Within PBE, the (110) surface plane of AsLiSe2 (space group C2/m) (10.8 Å film) (remark: doubtful: it includes the strain energy of another functional's geometry) is found to have a γ_surf of 0.1 J/m2.
The (10-10) surface plane of gallium mononitride (GaN) (11.0 Å film) was studied in Tersoff (force field), where its γ_surf equals 1.8 J/m2.
Within r2SCAN+rVV10, the (110) surface plane of chromium(III) tantalate (CrTaO4) (space group I41md) (7.0 Å film) (remark: doubtful: it includes the strain energy of another functional's geometry) is found to have a γ_surf of 1.7 J/m2.
Experiment gives Si3N4 (phase not stated) a mean surface energy of 1.8 J/m² (powder, clean, not oxidised). The (0001) surface plane of beta-trisilicon tetranitride (5.9 Å film) was studied in non-SCC DFTB (tight binding), where its γ_surf equals 1.6 J/m2.
The (100) surface plane of magnesium orthostannate (Mg2SnO4) (space group Pbam) (10.4 Å film) was studied in r2SCAN, where its γ_surf equals 1.8 J/m2.
When ZrO2 (monoclinic, P21/c) is measured, the mean surface energy is 2.9 J/m² (surface enthalpy, hydrated surface, averaged over facets, calorimetry on nanoparticles). Within rigid-ion Morse (force field), the (001) surface plane of monoclinic zirconium(IV) oxide (space group P21/c) (8.0 Å film) is found to have a γ_surf of 2.5 J/m2.
Within MACE-MPA-0 (machine-learned potential), the (110) surface plane of indium monobismuthide (InBi) (space group F-43m) (11.9 Å film) is found to have a γ_surf of 0.3 J/m2.
The (100) surface plane of tetragonal thallium indium telluride (space group I4/mcm) (12.6 Å film) was studied in PET-MAD-S 1.6 (machine-learned potential), where its γ_surf equals 0.2 J/m2.
The (010) surface plane of GaIn2P3 (space group Imm2) (18.2 Å film) was studied in rVV10 (remark: doubtful: it includes the strain energy of another functional's geometry), where its γ_surf equals 0.8 J/m2.
Within LDA, the (10-10) surface plane of AgCu2 (space group P-3m1) (7.0 Å film) (remark: doubtful: it includes the strain energy of another functional's geometry) is found to have a γ_surf of 1.5 J/m2.
Within MACE-MPA-0 (machine-learned potential), the (11-20) surface plane of AsNi2Sb (space group P-6m2) (9.4 Å film) is found to have a γ_surf of 0.9 J/m2.
Within PBE, the (11-20) surface plane of As5Ga3In2 (space group R3m) (8.2 Å film) (remark: doubtful: it includes the strain energy of another functional's geometry) is found to have a γ_surf of 0.4 J/m2.